DFT results

Calculations on FrBiF6 in R-3, rhombohedral with GGA-PBEsol yield a VRH shear modulus G of 5.28 GPa, a Young's modulus (Voigt–Reuss–Hill average) of 13.25 GPa, a C11 of 19.27 GPa, a C12 of 4.41 GPa and a C13 of 2.87 GPa.
With SevenNet-0 (machine-learned potential), we obtain for BaSr2SnO in P4/mmm, tetragonal a VRH shear modulus G of 20.38 GPa, a Young's modulus (Voigt–Reuss–Hill average) of 52.69 GPa, a maximum zone-centre phonon frequency ω_max of the modelled cell of 255.3 cm-1, an excess enthalpy over a mechanical mixture of Pm-3m Ba3SnO and Pm-3m Sr3SnO of 13.82 meV atom⁻¹, a polycrystalline Poisson's ratio ν (Hill average) of 0.293 and a polycrystalline longitudinal sound velocity of 3.735 km s⁻¹.
Calculations on CaPtAuIn in R3m with SevenNet-l3i5 (machine-learned potential) yield a VRH shear modulus G of 20.12 GPa, a Young's modulus (Voigt–Reuss–Hill average) of 54.88 GPa, a C11 of 123.5 GPa, a C12 of 87.26 GPa, a C13 of 42.41 GPa and a C33 of 69.17 GPa.
Calculations on K2PtSb2 in Cmcm with MACE-MPA-0+D3(BJ) (machine-learned potential) yield a VRH shear modulus G of 11.13 GPa, a Young's modulus (Voigt–Reuss–Hill average) of 29.01 GPa, a polycrystalline Poisson's ratio ν (Hill average) of 0.304, a polycrystalline longitudinal sound velocity of 2.684 km s⁻¹, an aggregate shear-wave velocity VS of 1.424 km s⁻¹ and a Debye temperature from elastic constants of 150.4 K.
With PET-OMat-S (machine-learned potential), we obtain for LuMgNO in P4/mmm, tetragonal a VRH shear modulus G of 123.3 GPa, a Young's modulus (Voigt–Reuss–Hill average) of 294.0 GPa, a C11 of 313.5 GPa, a C12 of 56.33 GPa, a C13 of 84.70 GPa and a C33 of 360.1 GPa.
Calculations on Rb4BiAsSb4 in Fmm2, orthorhombic with PET-MAD-S 1.6 (machine-learned potential) (remark: doubtful: it relaxed to a cell whose proportions differ from the given one's by over 8%) yield a VRH shear modulus G of 5.67 GPa, a Young's modulus (Voigt–Reuss–Hill average) of 14.51 GPa, a polycrystalline Poisson's ratio ν (Hill average) of 0.280, a polycrystalline longitudinal sound velocity of 2.093 km s⁻¹, an aggregate shear-wave velocity VS of 1.156 km s⁻¹ and a Debye temperature from elastic constants of 109.0 K.
With rVV10, we obtain for Pd3SeS5 in P3m1, trigonal a VRH shear modulus G of 29.58 GPa, a Young's modulus (Voigt–Reuss–Hill average) of 76.00 GPa, a C11 of 152.4 GPa, a C12 of 54.99 GPa, a C13 of 37.21 GPa and a C33 of 51.76 GPa.
Calculations on Ga4AlPSb4 in R3m, rhombohedral with SevenNet-0 (machine-learned potential) yield a VRH shear modulus G of 17.68 GPa, a Young's modulus (Voigt–Reuss–Hill average) of 46.81 GPa, a C11 of 68.68 GPa, a C12 of 32.28 GPa, a C13 of 30.82 GPa and a C33 of 73.85 GPa.
Calculations on In2SnSe in I-42d, tetragonal with GGA-PBEsol yield a VRH shear modulus G of 15.64 GPa, a Young's modulus (Voigt–Reuss–Hill average) of 41.45 GPa, a C11 of 51.08 GPa, a C12 of 34.16 GPa, a C13 of 32.69 GPa and a C33 of 54.76 GPa.
Calculations on IrSnTe in P2_1/c, monoclinic with GGA-PBEsol yield a VRH shear modulus G of 70.40 GPa, a Young's modulus (Voigt–Reuss–Hill average) of 176.8 GPa, a polycrystalline Poisson's ratio ν (Hill average) of 0.255, a polycrystalline longitudinal sound velocity of 4.432 km s⁻¹ and an aggregate shear-wave velocity VS of 2.540 km s⁻¹.
Calculations on Ga2BiAsO8 in Cmmm, orthorhombic with GGA-PBEsol yield a VRH shear modulus G of 88.95 GPa, a Young's modulus (Voigt–Reuss–Hill average) of 229.5 GPa, a polycrystalline Poisson's ratio ν (Hill average) of 0.290, a polycrystalline longitudinal sound velocity of 6.492 km s⁻¹, an aggregate shear-wave velocity VS of 3.529 km s⁻¹ and a Debye temperature from elastic constants of 532.2 K.
Calculations on Ga2BiSbO8 in Cmmm, orthorhombic with SevenNet-0 (machine-learned potential) yield a VRH shear modulus G of 71.32 GPa, a Young's modulus (Voigt–Reuss–Hill average) of 184.6 GPa, a polycrystalline Poisson's ratio ν (Hill average) of 0.294, a polycrystalline longitudinal sound velocity of 5.908 km s⁻¹, an aggregate shear-wave velocity VS of 3.188 km s⁻¹ and a Debye temperature from elastic constants of 465.4 K.
Calculations on RhAsTe in Pmn2_1, orthorhombic with PET-OMAD-S (machine-learned potential) yield a VRH shear modulus G of 54.68 GPa, a Young's modulus (Voigt–Reuss–Hill average) of 142.4 GPa, a polycrystalline Poisson's ratio ν (Hill average) of 0.302, a polycrystalline longitudinal sound velocity of 4.814 km s⁻¹, an aggregate shear-wave velocity VS of 2.562 km s⁻¹ and a Debye temperature from elastic constants of 312.4 K.
With PET-MAD-S 1.6+D3(BJ) (machine-learned potential), we obtain for MgBe2F6 in P-31m a VRH shear modulus G of 73.17 GPa, a Young's modulus (Voigt–Reuss–Hill average) of 185.5 GPa, a C11 of 257.4 GPa, a C12 of 100.9 GPa, a C13 of 70.81 GPa and a C33 of 209.5 GPa.
Calculations on K4OCl2 in I4/mmm, tetragonal with GGA-PBEsol yield a VRH shear modulus G of 10.07 GPa, a Young's modulus (Voigt–Reuss–Hill average) of 25.66 GPa, a C11 of 42.22 GPa, a C12 of 3.93 GPa and a C13 of 9.30 GPa.
Calculations on NaCl-type YP with GGA-PBEsol yield a VRH shear modulus G of 62.63 GPa, a Young's modulus (Voigt–Reuss–Hill average) of 152.9 GPa, a C11 of 220.3 GPa, a C12 of 26.96 GPa, a C44 of 46.51 GPa and a maximum zone-centre phonon frequency ω_max of the modelled cell of 288.4 cm-1.